Simulation summary

Formula & Case & Functional & Remark & E(pre-reaction complex) − E(empty glass) − E(free molecule) [eV] \\
\hline
amorphous InGaZnO4 & reaction Zn-O + NH3 → Zn-NH2 + H-O of one molecule with one Zn-O bond, at one 1.97 Å bond picked as typical, with the attacked Zn bonded to 5 O, and the leaving O to 1 Ga, 1 Zn and 1 In at angles of 99° and 126° to the bond & r2SCAN+rVV10 & not checked against measurements; a learned potential made the glass; other bonds change too; the search is unsure in glasses with a metal & 0.77 \\